First-principles data

## PaThN$_2$ (space group No. 123), (001) facet
r²SCAN results
γ$_{surf}$: 1.56 J/m²

## HfNi6Si4 (space group P-6m2), (10-10) surface, no spin
r²SCAN results
γ$_{surf}$: 2.06 J/m²

## Ga$_{16}$PtNi$_7$S$_{32}$ (space group No. 12), (001) facet
r2SCAN+rVV10 results
γ$_{surf}$: 0.13 J/m²

## NbSi$_2$N$_4$ (space group No. 194), (0001) facet
r²SCAN results
γ$_{surf}$: 0.06 J/m²

## Nb$_3$LaO$_9$ (space group No. 33), (010) facet
r²SCAN results
γ$_{surf}$: 0.88 J/m²

## Li3InSb2 (space group I-42d), (102) surface
r2SCAN+rVV10 results
γ$_{surf}$: 0.58 J/m²

## GaSbTe (space group No. 62), (101) facet
r²SCAN results
γ$_{surf}$: 0.12 J/m²

## Ga$_4$Cr (space group No. 229), (310) facet, nonmagnetic calculation
r²SCAN results
γ$_{surf}$: 1.73 J/m²